DFT results

According to DFT (PBEsol), Cu3S4 [Fd-3m, no. 227] has an electronic density of states near the Fermi level (within about 0.4 eV) of 0.774 states/eV per atom. According to DFT-LDA, CrTi2N3 [Immm, no. 71] has an electronic density of states near the Fermi level (within about 0.4 eV) of 0.424 states/eV per atom, a spin polarization near the Fermi level of -4.48 % and a maximum site-projected spin moment of 1.863 μB.